First-principles data

crystal	space group	system	theory	E$_{vac}$ − E$_{CBM}$ [eV]
(010) IrLa$_2$MgO$_6$ surface	P2$_1$/c, #14	slab thickness = 8.4 Å	r2SCAN meta-GGA	4.29
Ga2Se5	C2/m	sheet, 1 layer	rev-vdW-DF2	4.15
(100) PtCa$_2$O$_4$ surface	Pbam, #55	slab thickness = 8.6 Å	r2SCAN meta-GGA	3.69
(11$\bar{2}$0) AlGaAsSb surface	R3m, #160	slab thickness = 6.3 Å	HSE06 hybrid DFT	4.65